DFT results

Formula, Symmetry, Theory, net spin moment [Bohr magnetons per atom]
Ba3Ca7Ga4, "C2/m, No. 12", r2SCAN, 0.00
Ba2Sr, "P-3m1, No. 164", r2SCAN, 0.00
RbLuFeS3, P21/m, r²SCAN+rVV10, 0.00
Ag(IO3)2, "P21, No. 4", r2SCAN, 0.00
NaSr2NpTe4, "P2/m, No. 10", r²SCAN+rVV10, 0.00
Cs2RhO3, Cmcm, r²SCAN+rVV10, 0.00
Sc6Mg5Bi, "Cmmm, No. 65", r2SCAN, 0.00
V2Ni3Rh4, "C2/m, No. 12", r2SCAN, 0.15
Y3PdSi3, "Imm2, No. 44", r2SCAN, 0.07
Cu2MnGeTe4, "I-42m, No. 121", r²SCAN+rVV10, 0.00
In2PuCl6, "P21/c, No. 14", r²SCAN+U, 0.44
VPd2, Immm, r2SCAN, 0.00
TlCuRhCl6, "C2, No. 5", r²SCAN+U+rVV10, 0.00
CsV2Br8, "P-1, No. 2", r²SCAN+U+rVV10, 0.27
AcFeN2, "P3121, No. 152", r2SCAN, 0.00
Cu5V2O10, P21/c, r²SCAN+U, 0.00